DFT results

According to DFT-r2SCAN, Ba3SrRu2O9 (P63/mmc) has a calculated bandgap energy of 1.3 eV.
According to DFT-r2SCAN, Rb2Sc6S9 (P-31m) has a calculated bandgap energy of 0.0 eV.
At the DFT-HSE06 level, Sc2Te3 (R-3m) shows a calculated bandgap energy of 1.2 eV.
At the HSEsol level, Tl2Mg12Zn12Te13Se13 (P1) shows a calculated bandgap energy of 1.6 eV.
At the DFT-HSE06 level, Co2ScO2(BO3) (Pbam) shows a calculated bandgap energy of 4.0 eV.
At the DFT-HSE06 level, SbAsO4 (P21/c) shows a calculated bandgap energy of 4.3 eV.
According to DFT-HSE06, La2MgSnO6 (R-3) has a calculated bandgap energy of 6.0 eV.
According to r2SCANh, YHf2ZrN5 (Cmcm) has a calculated bandgap energy of 1.1 eV.
According to HSEsol, Cs23AlTh12Se36 (Cm) has a calculated bandgap energy of 1.5 eV.
At the DD-r2SCANH level, Al3O4(OH) (P-1) shows a calculated bandgap energy of 9.6 eV.
At the HSE06+D3 level, Ca2Hg5Cd5O10(OH)2Cl2 (R3m) shows a calculated bandgap energy of 1.2 eV.
At the DD-RSH-CAM with spin-orbit coupling level, Cd4SeS3 (Pmn21) shows a calculated bandgap energy of 2.6 eV.